DFT-HSE06 gives a S_{C} center in B2 C1 U1 (space group R3̄m, rhombohedral) (site fraction 1/6) a density of states within about 0.4 eV of the Fermi level of 0.257 states/eV per atom, a spin polarisation near the Fermi level of 14.68 %, a net spin moment of the cell of 11.56 μB and a largest spin moment on one atom of 1.682 μB.